When Y2ReC2 [Pnma] is calculated with r²SCAN, the mass per unit volume is 7.75 g/cm3, the E_compound − E_competing phases is -52 meV atom⁻¹, the cohesive energy Ec is 6.75 eV/atom and the density of states at the Fermi level is 0.38 per eV per atom.